## Ca₂RuTaO₆ (#12)
MACE-MPA-0 (machine-learned potential) results
incompressibility: 170 GPa

## CH₄N₂Se (#26), under +1.8% shear between [100] and [001]
rVV10 results
m_h* (harmonic average over directions): 1.028 mₑ
E(ε) − E(0): 0.033 meV atom⁻¹
shear component of the stress tensor: 0.016 GPa

## MnCo₅Sb (#123)
hybrid DFT (HSE06) results
electronic density of states near the Fermi level (within about 0.2 eV): 0.299 states/eV per atom
spin polarisation of the electronic states near the Fermi level: -6.12 %
largest atomic spin magnetic moment: 3.689 μ_B

## MgCu₂SiTe₃S (#7)
mBJ results
strong-absorption edge at α = 10 × 10⁴ cm⁻¹: 2.203 eV
spectral reflectance at 589 nm: 29.01 %
refractive index n (λ = 589 nm): 3.289
imaginary part of the refractive index at 589 nm: 0.367
refractive index n (λ = 193 nm): 2.053
imaginary part of the refractive index at 193 nm: 1.890

## MnNbS₄ (#10), same cell size and shape as NbWS₄
rev-vdW-DF2 results
electronic density of states near the Fermi level (within about 0.2 eV): 0.437 states/eV per atom
spin polarisation of the electronic states near the Fermi level: -61.12 %
largest atomic spin magnetic moment: 2.188 μ_B

## NaSnBi (#186)
WC results
electronic density of states near the Fermi level (within about 0.2 eV): 0.135 states/eV per atom

## Hf₃PdNi₂ (#123)
hybrid DFT (HSE06) results
softest optical mode frequency at q = 0 (negative if unstable): 38.71 cm-1

## Cr₄AgCdSe₈ (#216)
DFT (LDA) results
net magnetic moment μ: 0.79 μB/atom

## Ba₄Zn₆AlTlSn₈ (#121)
HSE03 results
remark: doubtful
electronic density of states near the Fermi level (within about 0.4 eV): 0.226 states/eV per atom

## KAgTlAlS₄ (#82)
WC results
remark: doubtful: it includes the strain energy of another functional's geometry
heat of formation: -0.71 eV/atom

## Zn₂SnSiP₄ (#82)
DFT (PBEsol) results
incompressibility: 82 GPa

## La₂S₂Te (#139)
MACE-MPA-0 (machine-learned potential) results
volume: 31.0 Å^3/atom

## Ni₃Si₄ (#12)
DFT (r2SCAN) results
volume: 12.5 Å^3/atom

## W₂Ru₂Cu₃Ni (#8)
r2SCAN+rVV10 results
remark: doubtful: it includes the strain energy of another functional's geometry
ΔE vs. Fmmm order: -2.720 meV atom⁻¹

## C12H14N4O6Hg (P-1)
DFT (r2SCAN) results
average electron effective mass: 1.66 mₑ

## Zn₆STe₅ (#156), (101̄0) in-plane biaxial strain of +3%, no out-of-plane cell relaxation
hybrid DFT (HSE06) results
computed direct gap E_g,dir: 1.220 eV
E(ε) − E(0): 16.84 meV atom⁻¹
half-trace of the in-plane stress tensor (compression negative): 3.134 GPa

## ZrTa₃C₄ (#221), same cell size and shape as Ta₃MoC₄
TM results
computed bandgap: 0.00 eV

## CoNi₂Cd (#123)
DFT (PBEsol) results
electronic density of states near the Fermi level (within about 0.2 eV): 0.963 states/eV per atom
Fermi velocity averaged over the Fermi surface: 2.764 10⁵ m/s
spin polarisation of the electronic states near the Fermi level: -63.60 %
polycrystalline shear modulus in the Voigt-Reuss-Hill approximation: 68.09 GPa
E_Hill: 180.1 GPa
elastic stiffness coefficient c11: 263.6 GPa

## Ag2TiN2 (P-3m1)
DFT (PBEsol) results
softest optical mode frequency at q = 0 (negative if unstable): -32.99 cm-1

## YCrPt₆ (#123)
DFT (PBEsol) results
computed bandgap: 0.00 eV

## Ba₃In₂Ge₄ (#12)
DFT (r2SCAN) results
a: 13.37 Å
unit-cell edge length b: 4.454 Å
c lattice constant: 9.475 Å
mass density: 5.875 g cm⁻³
avg. NN distance r_NN: 2.908 Å
∠(a, c) of the conventional cell: 110.9 degrees

## ZnPbHg6Se8 (Pm)
DFT (PBEsol) results
heat of formation: -0.24 eV/atom

## HfTiRu₃ (#99)
PET-OMat-S (machine-learned potential) results
polycrystalline shear modulus in the Voigt-Reuss-Hill approximation: 64.31 GPa
E_Hill: 172.3 GPa
elastic stiffness coefficient c11: 252.9 GPa
elastic stiffness coefficient c12: 136.8 GPa
elastic stiffness coefficient c13: 141.7 GPa
elastic stiffness coefficient c33: 264.2 GPa

## V₈Zn (#139), +1% [100] uniaxial strain, lateral dimensions fixed
BEEF-vdW results
remark: doubtful: the average over energy may be far from the value at the Fermi level itself, and can even change the other way
electronic density of states near the Fermi level (within about 0.2 eV): 1.288 states/eV per atom

## SnWSSe₃ (#6)
hybrid DFT (HSE06) results
remark: doubtful: it includes the strain energy of another functional's geometry
heat of formation: -0.30 eV/atom

## carbon dioxide (CO₂) (#167), under 1 GPa pressure
HSE06+D3 results
a: 9.737 Å
c lattice constant: 12.03 Å
mass density: 1.776 g cm⁻³
avg. NN distance r_NN: 1.162 Å
minimum distance from C to its nearest neighbors: 1.161 Å
largest C–ligand distance in the first coordination shell: 1.162 Å
measured: CO2 (cubic, Pa-3) at ambient pressure: density = 1.56 g/cm³ (194 K)

## URhAl (P-62m), +1.5% uniaxial strain along [0001]
DFT (PBEsol) results
mean transverse strain ε_trans: -0.658 %

## MgVS₂ (#12)
DFT (LDA) results
largest atomic spin magnetic moment: 2.716 μ_B

## Ba₂AgGa₂O₆ (#12)
SevenNet-l3i5 (machine-learned potential) results
softest optical mode frequency at q = 0 (negative if unstable): 59.04 cm-1

## NbTaGe (I4/mmm)
MACE-MPA-0 (machine-learned potential) results
softest optical mode frequency at q = 0 (negative if unstable): 74.84 cm-1

## SbInF₆ (#148)
DFT (LDA) results
remark: doubtful: it relaxed to a cell whose proportions differ from the given one's by over 8%
softest optical mode frequency at q = 0 (negative if unstable): 21.94 cm-1

## CdPtSi (#62), same cell size and shape as MgPtSi
DFT (PBEsol) results
electronic density of states near the Fermi level (within about 0.4 eV): 0.319 states/eV per atom